Simulation summary

| Formula | Space group | Case | Method | Remark | Result | measured |
|---|---|---|---|---|---|---|
| Zr4TiCN4 | Immm | O substituting for N (next to 2 Ti and 4 Zr), 25% O | DFT (r2SCAN) | - | density of states within about 0.4 eV of the Fermi level 0.399 states/eV per atom | - |
| ZrSiC2 | P63mc, #186 | Ta at the Zr position, substitution level 1/8 | DFT (PBEsol) | doubtful | net spin moment of the cell 0.108 μB; largest spin moment on one atom 0.007 μB | - |
| TaWMo | Cmmm, #65 | (010) surface plane, d_slab = 13.5 Å | DFT (PBE) | - | density of states within about 0.2 eV of the Fermi level 0.653 states/eV per atom | - |
| GaAl3As2Sb2 | Pm, #6 | - | DFT (PBEsol) | - | electron effective mass 0.09 electron masses | - |
| GaInSb2 | P3m1, #156 | (11-20) surface plane, d_slab = 6.8 Å | LAK | doubtful: it includes the strain energy of another functional's geometry | surface energy 0.42 J/m² | - |
| open-framework Si (Si24) | - | neutral monovacancy (site 2 of 3), 36-atom host supercell, chemical potentials taken from the elemental phases | DFT (r2SCAN) | doubtful: it includes the strain energy of another functional's geometry | formation energy 4.32 eV | - |
| Co3NiO6 | R3, #146 | - | DFT (PBE) | - | formation energy -0.97 eV per atom | - |
| W3Mo2 | C2/m, #12 | (110) surface plane, d_slab = 12.6 Å | PBE+rVV10L | - | work function 4.35 eV | - |
| Cr5Te5S3 | Cm, #8 | - | DFT (PBEsol) | - | mean distance from Te to its 3 nearest neighbours 2.700 Å; mean distance from S to its 3 nearest neighbours 2.341 Å | - |
| WSeTe | P63mc, #186 | neutral Cu interstitial defect, supercell of 24 atoms | rVV10 | - | theoretical widest gap near the Fermi level 0.252 eV; theoretical gap between filled and empty levels 0.000 eV | - |
| CoNiGeSi | Pmn21, #31 | (010) surface plane, d_slab = 15.8 Å | DFT (PBE) | - | work function 4.69 eV | - |
| TaMoN2 | P3m1, #156 | C at the N position (site 4 of 4), C doping level: 25% | DFT (PBEsol) | doubtful: the average over energy may be far from the value at the Fermi level itself, and can even change the other way | density of states within about 0.4 eV of the Fermi level 0.375 states/eV per atom | - |
| Fe | Fm-3m, #225 | (001) surface plane, d_slab = 8.5 Å | MACE-MPA-0 (machine-learned potential) | - | surface energy 2.26 J/m² | Fe (δ, Im-3m): mean surface energy = 2.08 J/m² (polycrystal) |
| Ti8CN3 | C222, #21 | - | DFT (PBEsol) | - | mean distance from C to its 6 nearest neighbours 2.072 Å | - |
| In2GaP3 | P3m1, #156 | (11-20) surface plane, d_slab = 4.1 Å | DFT (r2SCAN) | - | electron affinity 3.56 eV | - |
| TlIn | R-3m, #166 | (11-20) surface plane, d_slab = 5.2 Å | LDA (VWN) | doubtful: it includes the strain energy of another functional's geometry | surface energy 0.58 J/m² | - |